When PtGe4 in Ccce, no. 68 is calculated with DFT (r2SCAN), the minimum swap energy ΔE_swap over pairs of unlike atoms is 1.87 eV.
When the (001) surface of BaAl3Si in I4mm is calculated with DFT (r2SCAN), the surface energy σ is 0.72 J/m^2.
We ran the study of a defect (r2SCAN, against HSE06's band edges, with one trapped carrier's self-interaction removed) on interstitial Na in Al4GeO8 in C2/m and found that its E_f(defect) at EF = (EV + EC)/2 for the most favorable chemical potentials is 0.24 eV and its interstitial formation energy at mid-gap (elemental reference) is -1.61 eV.
We ran DFT (r2SCAN) on the (0001) surface plane of Sc3SnN2 in P6_3/mmc, no. 194 and found that its surface energy σ is 1.98 J/m^2.